* rhombohedral La$_{8}$SbP$_{3}$Te$_{4}$ in R$\bar{3}$m, neutral Sb$_{Te}$ (site 2 of 2), pure-element reservoirs, 32-atom supercell: r²SCAN formation energy 0.93 eV
* tetragonal CoTi$_{2}$Si$_{2}$ in P4/mbm, neutral V$_{Ti}$, pure-element reservoirs, 30-atom supercell: MACE-MPA-0 (machine-learned potential) formation energy 2.61 eV
* MgCd7S4Se4 in P1, Zn substituting for Cd (site 2 of 7), 1 in 14: r²SCAN substitution energy -0.13 eV
* tetragonal ZrTi$_{2}$C$_{3}$ in I4/mmm: r²SCAN+SOC density of states within about 0.4 eV of the Fermi level 0.138 states/eV per atom
* TaS$_{2}$, As$_{S}$ in a sheet, with 7.14% arsenic: GGA-PBEsol (remark: doubtful: the cells may differ in a second way, such as a distortion that only some of them made, so their differences needn't come from the stated change) density of states within about 0.4 eV of the Fermi level 0.578 states/eV per atom
* Ti2Co2NiSi4 in P-3m1: r²SCAN volume 13.7 Å³/atom
* tetragonal Sc$_{2}$ZrCo$_{3}$ in P4/mmm: r²SCAN lattice constant a 3.166 Å, lattice constant c 9.509 Å, density 6.236 g/cm³, mean distance to the nearest neighbour 2.722 Å, mean distance from Zr to its 8 nearest neighbours 2.718 Å
* monoclinic InGaPSb(010) surface in Cm, 6.3 Å thick layer: HSE computed band gap 0.84 eV